Simulation summary

According to r2SCAN+rVV10, WF6 on amorphous SiO2 carrying OSiMe3 and OH at 2.1 and 2.1 per nm², respectively (coverage 0.69 per nm², intact) (remark: not checked against measurements; distant slab atoms move, so it may depend on the cell's size; one small patch, and a learned potential made the glass; the surface is metastable, as it has a lower form) has an adsorption energy, negative when adsorption is favourable of -0.65 eV.

According to HSE06 hybrid DFT, substitutional N at the O site in a-InGaZnO with In:Ga:Zn = 2:3:1 (at an O site originally bonded to Ga at 1.81 Å, Ga at 1.87 Å, In at 2.25 Å) (remark: a learned potential made the glass; not checked against measurements, and a related check on crystals missed; a single hole may be bound too weakly; one site in one model) has an effective Hubbard correlation energy U of the defect of -0.44 eV.

At the transition-state theory on rev-vdW-DF2//r2SCAN+rVV10 level, methoxo(methyl)bis(methylcyclopentadienyl)hafnium adsorbed on a full inhibitor layer of trimethoxy(propyl)silane (bound by Si(nPr)(OMe)3 → SiC5H13O2* + CH2O* + ½ H2; 2.0 per nm²), less one molecule per cell, on pristine W(110) (1.48 nm² cell, gas at 10 Pa) (remark: not checked against measurements; the reference layer relaxed to a lower form; with estimated vibrations) shows a log10(equilibrium coverage) of the molecularly adsorbed species at 250 °C, as a fraction of sites and with reactions neglected of -1.7.

According to LAK ΔSCF on r2SCAN geometries, an O atom (of a hydroxyl; neighbours Ga at 1.95 Å (which has 5 O), In at 2.28 Å (6 O); H at 0.964 Å; 0.96 Å from the defect) at interstitial H (charge -1; as a hydroxyl; nearest metals Ga at 2.4 Å, Zn at 2.8 Å, In at 2.9 Å, Ga at 3.0 Å and Ga at 3.2 Å) in amorphous InGaZnO4 of low density (5.24 g/cm³) (remark: a learned potential made the glass; it may ionize in a larger cell; metals trap two of the electrons, and in HSE06 such forms are almost never as stable as charge +1; includes a lasting rearrangement of the glass; without the cell's charged background, about 0.2 eV higher per unit of positive charge) has an O 1s chemical shift in binding energy, referenced to the average of all O sites in the defect-free film of 1.38 eV.